DFT results

compound & space group & system & theory & computed band gap E_g [eV] \\
\hline
rhombohedral KLi₂AsBr₆ & R3̄ & (101̄0) face, 7.7 Å thick layer & PBEsol & 1.3 \\
monoclinic InGa₃P₃Sb & Pm & - & HSE06 & 0.6 \\
monoclinic PdNi₂Sn₄ & C2/m & (001) face, 5.1 Å thick layer & HSE06 & 0.0 \\
BeCuGaSe3 & Cm & - & PBEsol & 0.6 \\
tetragonal Ti₄NiZn & P4/mmm & (101) face, 11.4 Å thick layer & HSE06 & 0.0 \\
VRhSb & F-43m & (110) surface, 8.5 Å film & LDA & 0.0 \\
CuIn2AsTe2 & I-4m2 & (100) surface, 4.4 Å film & HSE06 & 1.2 \\
tetragonal Ag₄Zn₅Al & P4/mmm & (101) face, 11.0 Å thick layer & AM05 & 0.0 \\
orthorhombic Cd₂HgO₃ & Imm2 & (010) face, 5.4 Å thick layer & LDA & 0.4 \\
CuZn₂Al & - & slab model of the (100) surface, film thickness ~9 Å, plane indexed on the ordered lattice, Ga replacing the outermost Al atoms & HSE06 & 0.0 \\
trigonal ZrNbCAs & P3̄m1 & (112̄0) face, 6.7 Å thick layer & HSE12s & 0.0 \\
rhombohedral PdPbF₆ & R3̄m & (112̄0) face, 7.3 Å thick layer & HSE12s & 4.0 \\
orthorhombic DyTi₂InGa₃ & Fmm2 & - & PBEsol & 0.0 \\
monoclinic LaBi₃In₄O₁₂ & Pm & - & r2SCAN & 3.3 \\
orthorhombic Cs₂MgZnAg₂S₄ & C222 & - & HSE06 & 3.3 \\
Sc3RuPt2 & P-3m1 & (10-10) surface, 3.9 Å film & PBEsol & 0.0 \\